Simulation summary

compound; system; theory; remark; result
substitutional nitrogen impurity (N_O) in an amorphous oxide of Ga and Zn in the atomic ratio 5:1; relative to half a molecule each of N2 and O2, electron chemical potential at the CBM, O site originally bonded to Ga at 1.83, 1.84 and 1.92 Å; HISS; "a learned potential made the glass; not checked against measurements, and a related check on crystals missed; a single hole may be bound too weakly; one site in one model"; E_form, charge state 0 4.86 eV
reaction Ti(N(CH3)2)Cl2* → Ti(N(CH3)2)Cl* + Cl* on N/Ti-terminated TiN(100); -; RPBE//rev-vdW-DF2; this method puts whole depositions too far uphill; energy change of the surface reaction, each species adsorbed on its own 0.53 eV
sublimation Cu3(C5H4F3N2)3(s) → Cu3(C5H4F3N2)3(g) (C5H4F3N2 has SMILES Cc1cc(C(F)(F)F)n[n-]1); molecular crystal, space group Cc, 2 formula units per primitive cell; r2SCAN-D4//rev-vdW-DF2; the same calculation in rev-vdW-DF2 missed its lab check on differences between like compounds; "electronic sublimation energy (no vibrational corrections) 182.1 kJ mol⁻¹; ΔH_subl at 298 K (est., static energy less 2RT) 177.2 kJ mol⁻¹; D4 contribution to ΔE_sub (static) 103.3 kJ mol⁻¹"
OH-terminated amorphous SiO2 (4.1 OH nm⁻²); "reaction [C2F3O2]* + Hf(NMe2)4 → NMe2* + [C2F3O2]Hf(NMe2)3 (Hf(NMe2)4 = tetrakis(dimethylamido)hafnium) at a full inhibitor layer of CF3COOH (bound by CF3COOH + OH* → C2O2F3* + H2O; 3.4 per nm²), less one molecule per cell,, 1.45 nm² surface unit cell, gas-phase pressure of 10 Pa"; transition-state theory on optB88-vdW//r2SCAN+rVV10; "not checked against measurements; a higher saddle may lie on the way; an unconfirmed saddle; one patch of a glass that a learned potential made; the slab has a lower form; with estimated vibrations"; "activation energy of the reaction from the adsorbed state, from the local Arrhenius slope at 250 °C 0.23 eV; log10 of the surface reaction rate constant relative to the adsorbed state, k in s⁻¹, T = 250 °C 7.6; log10 of the reverse rate constant in s⁻¹ at 250 °C 6.2; log10 of the reaction probability at 250 °C -2.9"